| Formula | Symmetry | Functional | Result |
|---|---|---|---|
| ThCr2Si2-type LaCo2P2 | I4/mmm | r2SCAN meta-GGA | formation enthalpy -1.01 eV per atom |
| Ga2GeTe | I-42d, #122 | HSE06 hybrid DFT | computed E_g^dir 1.03 eV; computed band gap in the presence of spin-orbit coupling 0.84 eV |
| SrGa2Sb2 | R-3m, #166 | r2SCAN meta-GGA | shear elastic modulus 30 GPa; Young's modulus (Y) 74 GPa |
| Sr2GaGeP | P2_1/m, #11 | derived from HSE06, and from the study of doping limits (r2SCAN, against HSE06's band edges) | energy difference between the n-type and p-type doping limits 1.32 eV |